Formula, Space group, Method, Volume [Å³/atom]
Sr2Zn2In2Cd3Ga, C2, OFR2, 23.8
monoclinic Cd1 Pb2 Se4 Sn1, No. 10, r2SCAN, 27.2
cubic Li1 Rh1 Sn1 Zr1, No. 216, PBEsol, 16.4
triclinic Cl3 F3 Ga1 Tl1, No. 1, PBEsol, 19.0